Computed values

Compound & System & Theory & Remark & Result \\
\hline
wet-etch step in which aqueous OH⁻ breaks the Ge-H bond of SiGe (modeled as the cluster GeH(SiH$_{3}$)F-H) & 1 M etchant, 3 more waters treated explicitly, associative channel & PBE0-D3(BJ)/SMD//B3LYP-D4 & this method missed its lab check; ωB97M-V's barriers for Ge and SiGe are far above those from measured etch rates & ΔG‡(25 °C, largest rise from reactants or any earlier minimum) 88.7 kJ mol⁻¹; decadic logarithm of the Eyring–Polanyi rate per bond in s⁻¹ at 25 °C with etchant at 1 mol dm⁻³ -2.7 \\
polar orthorhombic (Pca21) HfO2 with Ba on 3.12% of the cation sites and compensating vacancies on 1.56% of the O sites & (111) film at -2% biaxial strain, one quasi-random Hf31BaO63 cell, uniform polarization reversal with the polar and spacer layers swapping roles & r2SCAN+rVV10 & - & average anion displacement relative to the cations 0.558 Å; mean effective charge of an anion over its switching displacement -1.95 e \\